Crystal & Symmetry & System & Method & Remark & Work function [eV] \\
\hline
tetragonal Sc$_2$Zn$_2$Sn & P4/mbm & (100) surface, 13.6 Å thin film & v2-sregTM & - & 3.6 \\
TaS$_2$ & - & As$_{S}$ center in a sheet, x_As = 12.5% & DFT-PBEsol & doubtful: the cells may differ in a second way, such as a distortion that only some of them made, so their differences needn't come from the stated change & 5.8 \\
orthorhombic IrAgGe$_2$ & Pmn2$_1$ & (100) surface, 3.7 Å thin film & DFT-r2SCAN & - & 5.0 \\
monoclinic Pd$_2$Au$_2$Ag$_3$ & C2/m & (110) surface, 11.0 Å thin film & DFT-HSE06 & - & 4.7 \\
tetragonal Nb$_2$MnSi$_2$ & P4/mbm & (100) surface, 9.5 Å thin film & DFT-HSE06 & not the ground state & 3.8 \\
cubic SrRhAs & P2$_1$3 & (001) surface, 13.0 Å thin film & mBEEF & - & 3.5 \\
rhombohedral Y$_2$TeS & R3m & (11-20) surface, 5.9 Å thin film & r2SCAN+rVV10 & - & 3.2 \\
monoclinic CoNi$_2$Se$_4$ & C2/m & (001) surface, 5.3 Å thin film & DFT-HSE06 & - & 5.5 \\
MgIn2As2 & - & (10-10) film, about 10 Å thick (on the ordered crystal's own axes), with Al for the outermost In & DFT-HSE06 & - & 4.9 \\
Zr3Pt2PdZn3 & P-62m & (10-10) surface, 18.6 Å film & DFT-HSE06 & - & 4.0 \\
MgZr$_2$Au$_3$ & - & (101) surface slab, ~12 Å slab cut parallel to {301} of the tetragonal parent structure, with Cu occupying the outermost Au sites & DFT-r2SCAN & - & 3.9 \\
tetragonal LaCuIrGe$_2$ & I-4m2 & (100) surface, 6.3 Å thin film & DFT (LDA) & - & 3.9 \\